## asymmetric coincidence-site-lattice GB in bcc Mo, Σ = 75, 52.2°, (3 -4 0)/(2 -11 10), with C interstitial, number 26 of 140 candidate sites, most stable first, ranked by a machine-learned force field, solute areal density 0.67 nm⁻²
DFT (PBEsol) results
remark: not checked against measurements
energy change on moving the solute from its most stable site in bulk Mo to this site (negative if bound): -1.53 eV